Computed values

Crystal	System	Functional	Remark	sum of Hf atomic spin populations [electrons]	sum of In atomic spin populations [electrons]	sum of O atomic spin populations [electrons]
monoclinic HfO₂	In-vacancy pair (In_{Hf}–V_{O}), charge 0, spin 1/2, on the O site with 3 Hf at a mean 2.08 Å, about C1 symmetry	r²SCAN on HSE06 geometries	this charge is never the stable one	0.26	0.32	0.42